Simulation summary

| Formula | Symmetry | System | Method | Remark | Result |
|---|---|---|---|---|---|
| As1 Rh2 Sb1 Ti2 | Pm | Ti vacancy, 1b (0.63, 0.5, 0.88) | DD-RSH-CAM | further charges may be stable | triple acceptor level (2−/3−) above E_v 0.43 eV; triple acceptor level (2−/3−) below E_c 0.93 eV; transition level (3−/4−) above E_v 0.48 eV; transition level (3−/4−) below E_c 0.88 eV |
| B1 Na2 O3 Rb1 | Pmmn | B vacancy | hybrid DFT (HSE06) | - | triple acceptor level (2−/3−) above E_v 4.04 eV; triple acceptor level (2−/3−) below E_c 0.81 eV |
| LuBiO3 | C2/c | interstitial H | DD-RSH-CAM | - | transition level (1+/1−) above E_v 4.06 eV; transition level (1+/1−) below E_c 0.84 eV |
| Cd2 S1 Se2 Zn1 | Cmc21 | Cd-site In | r2SCAN+rVV10 with HSE06 band edges | - | donor level (1+/0) above E_v 2.00 eV; donor level (1+/0) below E_c 0.02 eV |
| 15R-ZnS | R3m | S vacancy, site 3a at 0 0 0.58 | hybrid DFT (HSE06) | - | transition level (2+/0) above E_v 1.58 eV; transition level (2+/0) below E_c 1.84 eV; acceptor level (0/1−) above E_v 3.10 eV; acceptor level (0/1−) below E_c 0.32 eV; double acceptor level (1−/2−) above E_v 3.14 eV; double acceptor level (1−/2−) below E_c 0.28 eV |
| rutile GeO2 | - | O-site C | DD-RSH-CAM | further charges may be stable | acceptor level (0/1−) above E_v 3.14 eV; acceptor level (0/1−) below E_c 2.06 eV |
| La2 Mg1 O6 Pt1 | P21/c | native O interstitial | hybrid DFT (HSE06) | further charges may be stable | transition level (0/2−) above E_v 2.32 eV; transition level (0/2−) below E_c 1.58 eV |
| hexagonal Ga2S3 | - | S-site P, Wyckoff position 6a (0.0, 0.35, 0.87) | r2SCAN with HSE06 band edges | - | donor level (1+/0) above E_v 0.20 eV; donor level (1+/0) below E_c 2.72 eV; acceptor level (0/1−) above E_v 0.85 eV; acceptor level (0/1−) below E_c 2.08 eV |
| Mo1 S4 Se2 W2 | P-6m2 | H at an interstitial site | r2SCAN+rVV10 with HSE06 band edges | - | donor level (1+/0) above E_v 1.42 eV; donor level (1+/0) below E_c 0.06 eV |
| Ba2ZnMoO6 | Fm-3m | O vacancy | r2SCAN with HSE06 band edges | further charges may be stable | double donor level (2+/1+) above E_v 2.77 eV; double donor level (2+/1+) below E_c 0.85 eV |
| monoclinic ZrO2 | P21/c | pair made of Zr-site Si and Zr-site Sc | PBE0 | some electrons of Sc_Zr–Si_Zr(-2) may be the host's own | double acceptor level (1−/2−) above E_v 5.24 eV |
| O3 Sr1 Ti1 | R-3c | native O interstitial | hybrid DFT (HSE06) | further charges may be stable; By its imaginary polar vibration the perfect crystal would distort at 0 K, and these numbers are for the undistorted form | transition level (0/2−) above E_v 2.26 eV; transition level (0/2−) below E_c 1.14 eV |